Crystal, Case, Functional, Remark, "ICOHP_avg,before of retained Ge–Ge back bonds for surface Ge that ends up bonded to 1 added F [eV]", "Mean ICOHP per intact Ge–Ge back bond in the modified surface, surface Ge carrying 1 added F [eV]"
"Ge(100)-(2×1), with one H on each dimer atom, after replacing 0.8 H per nm² by F", 1.28 nm² cell, r2SCAN+rVV10, from a provisional projection, -5.07, -5.13